Computed values

amorphous HfO₂ surface bearing 6.7 OH groups per nm², tetrakis(dimethylamido)hafnium adsorbed on a full inhibitor layer of p-toluidine (bound by toluidine + OH* → C7H8N* + H2O; 4.2 per nm²), less one molecule per cell,, 1.19 nm² supercell
functional: transition-state theory on HSE06-D3(BJ)//r2SCAN+rVV10
remark: not checked against measurements; one patch of a glass that a learned potential made; with estimated vibrations
molecular desorption activation energy from the local Arrhenius slope at 250 °C: 0.80 eV
log10(k_des/s⁻¹) for molecular desorption at 150 °C: 9.5
log10(k_des/s⁻¹) for molecular desorption at 250 °C: 11.4
log10(k_des/s⁻¹) for molecular desorption at 350 °C: 12.6